{"compound": "Y,F-codoped monoclinic Hf0.5Zr0.5O2 (P21/c) with Y on 12.5% of cation sites and F on 6.25% of anion sites", "system": "fully relaxed Hf14Zr14Y4O60F4 supercell, one special quasi-random structure", "method": "DFT (PBEsol)", "remark": "not checked against measurements", "orientationally averaged ε∞": 4.86}
{"compound": "t-phase Hf0.5Zr0.5O2 (P42/nmc) with 6.25% Ba (cation-site basis) and 3.12% compensating O vacancies (O-site basis)", "system": "εxx = εyy = 0% referred to the polar phase's (111) plane, this phase's own lowest-energy orientation, one SQS realization, Hf15Zr15Ba2O62", "method": "DFT-LDA", "remark": "not checked against measurements; the tetragonal cell is distorted, and is tetragonal only on average", "orientationally averaged ε∞": 5.26}
{"compound": "Hf0.5Zr0.5O2 in the tetragonal P42/nmc structure with Sc replacing 6.25% of the cations and H replacing 3.12% of the anions", "system": "fully relaxed Hf15Zr15Sc2O62H2 supercell, one special quasi-random structure", "method": "r2SCAN+rVV10", "remark": "not checked against measurements", "orientationally averaged ε∞": 4.95}